crystal  symmetry  functional  density [g/cm³]  mean distance to the nearest neighbour [Å]  lattice constant a [Å]  lattice constant c [Å]  mean distance from the Ta site to its 12 nearest neighbours [Å]
TaRuAl2  I-4m2  r2SCAN  9.237  2.764  3.953  7.729  2.775